Calculated properties

At the HISS level, C$_{24}$H$_{56}$BiI$_9$N$_4$ (P$\bar{1}$) (remark: doubtful: the cell may not be fully relaxed) shows a m$_h$* (harmonic average over directions) of 3.188 m₀. According to GGA-PBEsol, Pu (plutonium) (I4/mmm) has a B$_0$ of 58 GPa. Experiment gives Pu (P21/m) a bulk modulus of 54 GPa (measurement temperature between 1 and 300 K). According to MS1, La$_2$Ni$_4$CuSi$_3$ (P$\bar{4}$m2) has an average DOS within approximately ±0.2 eV of the Fermi level of 0.687 states/eV per atom. At the r²SCAN level, CoNi$_8$CuSn$_2$ (P3m1) shows a formation energy of 0.0 eV/atom.